DFT results

At the HSE06 level, the (001) surface of BaAgI3 (C2/m) (15.2 Å film) shows a surface energy per unit area of 0.14 J m⁻². According to SG4, the (100) surface of Zn2CdTe3 (Cmc21) (13.1 Å film) (remark: doubtful: it includes the strain energy of another functional's geometry) has a surface energy per unit area of 0.24 J m⁻². At the r2SCAN level, a (110)-oriented surface of Ni2RhSc3 (#123) (film thickness 8.9 Å) shows a surface energy per unit area of 1.51 J m⁻². At the HSE06 level, a (001)-oriented surface of Ge2NbSc2Ta (#115) (film thickness 22.1 Å) (remark: doubtful: it includes the strain energy of another functional's geometry) shows a surface energy per unit area of 1.10 J m⁻². At the r2SCAN level, a (100)-oriented surface of Hg3Se4Sn (#121) (film thickness 9.4 Å) shows a surface energy per unit area of 0.27 J m⁻². At the MACE-MPA-0 (machine-learned potential) level, a (11-20)-oriented surface of Al2Ga3P4Sb (#160) (film thickness 7.9 Å) shows a surface energy per unit area of 0.60 J m⁻². At the MACE-MPA-0 (machine-learned potential) level, a (010)-oriented surface of Ge2NiPd (#11) (film thickness 3.5 Å) shows a surface energy per unit area of 0.89 J m⁻². At the HISS+SOC level, the (100) surface of RuSbAs (P21/c) (10.8 Å film) (remark: doubtful: it includes the strain energy of another functional's geometry) shows a surface energy per unit area of 1.47 J m⁻². According to HSE06, a (101)-oriented surface of Cl6PoRb2 (#87) (film thickness 11.9 Å) has a surface energy per unit area of 0.04 J m⁻². According to HSE06, the (100) surface of MgAg2SiTe4 (I-42m) (6.3 Å film) (remark: doubtful: the cells may differ in a second way, such as a distortion that only some of them made, so their differences needn't come from the stated change) has a surface energy per unit area of 0.14 J m⁻². According to PBEsol, a (010)-oriented surface of V4W5 (#12) (film thickness 4.3 Å) has a surface energy per unit area of 3.29 J m⁻². At the HSE06 level, a (110)-oriented surface of Ag7Cu (#123) (film thickness 10.1 Å) (remark: doubtful: it includes the strain energy of another functional's geometry) shows a surface energy per unit area of 0.86 J m⁻².